At the DFT-r2SCAN level, NiAg (space group #187) shows a formation energy of 0.35 eV atom⁻¹.